First-principles data

[r2SCAN+rVV10] clean Si-Co-Si trilayer-terminated CoSi₂(111), surface Si atom (bonded to 3 Co and Si, and to N of the adsorbate; 0.1 Å above the adsorbate-free surface's top heavy atom) beside reacted SiH2(NHtBu)2 (split into C8H21N2Si (on Co and Si) and H (on Co and Si)), coverage 0.91 per nm² (remark: other products may be lower): minimum Si–Co bond length = 2.27 Å, length of the longest silicon–cobalt bond = 2.31 Å, length of the Si–Si bond = 2.61 Å, Si(surface)-N(adsorbate) bond distance = 1.96 Å